{"formula": "alpha-Al₂O₃", "sg": "#167", "case": "zinc dopant on an aluminum site paired with a silicon dopant on an aluminum site, charge -1, spin 1/2, about C1 symmetry, nucleus: O with 1 Si at 1.74 Å and 3 Al at 1.88 to 2.09 Å, 1.74 Å from the atom with the most spin", "xc": "DD-PBE0 on HSE06 geometries", "remark": "this charge is never the stable one; the sign means little, as η is near 1", "¹⁷O C_Q [MHz]": -2.89}
{"formula": "triclinic ordered GeSe₀.₇₅S₀.₂₅", "sg": "#2", "case": "hydrogen at an interstitial site, an ordered alloy, with the pure elements as reservoirs", "xc": "HSE06", "remark": "a lower state may be missing; not checked against measurements", "formation energy with the Fermi level at midgap [eV]": 0.63, "preferred defect charge q with the electron chemical potential at mid-gap [e]": 1, "E_form at the VBM (q = +1) [eV]": -0.10, "E_form at the VBM (q = -1) [eV]": 1.78}
{"formula": "gas-phase silyl group transfer between Ti(CH₃)Cl₃ and Si₂Cl₆ producing Ti(SiCl₃)Cl₃ and SiCl₃CH₃", "xc": "ωB97X-D3(BJ)", "R_Ti–C (reacting bond in reactant 1) [Å]": 2.01, "first-reactant Mayer bond order for the Ti–C bond that undergoes reaction": 1.20, "Ti partial charge in the first reactant (Hirshfeld scheme) [e]": 0.45, "length of the Si-Si bond of the second reactant that undergoes reaction [Å]": 2.31, "Mayer bond order of the reactive silicon–silicon bond in reactant 2": 0.90, "Hirshfeld partial charge on Si at the reaction site of the second reactant [e]": 0.24}
{"formula": "amorphous SiO_x network with stoichiometry x = 1.5 (represented by Si₄₄O₆₆)", "case": "reaction Si-O + HCl → Si-Cl + H-O of one molecule with one Si-O bond, at one 1.63 Å bond picked as typical, with the attacked Si bonded to 4 O, and the leaving O to 2 Si at an angle of 156° to the bond", "xc": "r2SCAN+rVV10", "remark": "barely checked against measurements; the glass is a bond-switching model; probably about 0.2 eV too low, to judge by coupled cluster on molecules", "E_TS (vs. free gas + empty glass) [eV]": 1.47, "activation energy relative to the molecule's lowest-energy state next to the bond [eV]": 1.61}